Computed values

We ran perturbation theory (r2SCAN) on Sr2Sn (Pnma) (temperature: 600, bands: hse06, carriers: electrons, doping: 19) and found that its high-frequency dielectric constant ε∞ used in the AMSET calculation is 13.4.